Calculated properties

ωB97M-V with measured sublimation enthalpies run on reaction WH2Cp2(g) + 2 NH3(g) → W(s) + 4 C2H4(g) + 2 HCN(g) (remark: this method missed its lab check) finished: reaction enthalpy at 298 K = 2.99 eV